Simulation summary

With PBEsol, we obtain for a silicon-for-gallium substitution in GaAlN2 (space group Pmn2_1) (1/8 substitution) a lattice constant a of 3.144 Å, a lattice constant b of 5.433 Å, a lattice constant c of 5.109 Å, a mean distance from the doped site to its 4 nearest neighbours of 1.784 Å and a change in volume per atom of -0.012 %.
Calculations on the neutral arsenic vacancy in Al2PAs (space group P-4m2) (64 atoms/cell) with HSE06 yield a calculated gap between filled and empty levels of 0.631 eV, a net spin moment of the cell of 1 μB and a largest spin moment on one atom of 0.041 μB.
With PBE, we obtain for Bi2Se3 (001) (space group Pnma) (t_film = 11.4 Å) a surface energy of 0.21 J/m².
With HSE06@PBE, we obtain for a film with its surfaces parallel to the (001) planes of TeO2 (approximately 9 Å thick) an ionization potential of 6.17 eV.
Calculations on a 2D sheet of Sb4Te3S3 with LDA yield an energy of mixing from Sb2Te3 and Sb2S3 as such sheets of 29.64 meV/atom.
Calculations on a neutral Sb vacancy (next to 1 Se and 5 Te) in a sheet of Sb4SeTe5 (20-atom cell, from the pure elements) with PBEsol (remark: doubtful) yield a formation energy of 1.61 eV.
Calculations on a 2D sheet of beta-GaS (number of layers: 2) with r2SCAN+D3(BJ) yield a mean electron effective mass of 0.54 electron masses.
With PET-MAD-S 1.6 (machine-learned potential), we obtain for the neutral tantalum vacancy in Ta2V (space group I4/mmm) (in the tantalum-rich limit, using a cell of 27 atoms) a formation energy of 3.34 eV.
With LAK, we obtain for a neutral selenium-on-sulfur antisite in WMoS2Se2 (space group P-6m2) (24 atoms per supercell, pure elements as reference) (remark: doubtful: it includes the strain energy of another functional's geometry) a formation energy of 0.70 eV.
With PBE, we obtain for Ge2N2O (space group Cmc2_1) a calculated widest gap near the Fermi level of 2.694 eV and a calculated gap between filled and empty levels of 2.694 eV.
With PBEsol, we obtain for InAlS2O (space group C2) a density of 4.560 g/cm³, a mean distance to the nearest neighbour of 2.158 Å, a lattice constant a of 10.21 Å, a lattice constant b of 6.101 Å, a lattice constant c of 6.314 Å and a β of the conventional cell of 124.7 °.
With LDA, we obtain for face-centered cubic Au (001) (t_film = 6.1 Å) a density of states within about 0.2 eV of the Fermi level of 0.315 states/eV per atom.
Calculations on HfZrTiN3 (space group C2) with PBEsol yield a lattice constant a of 5.432 Å, a lattice constant b of 9.402 Å and a lattice constant c of 3.137 Å.
Calculations on the (001) surface of B20 RhGe (space group P213) (9.7 Å film) with MACE-MPA-0 (machine-learned potential) yield a surface energy of 1.17 J/m².
Calculations on the (101) surface of BaSrCl4 (space group P4/mmm) (12.3 Å film) with PBEsol+D3 yield a calculated band gap of 5.54 eV.
With CHGNet 0.3.0 (machine-learned potential), we obtain for CrAu4 (space group I4/m) a volume of 17.5 Å³ per atom.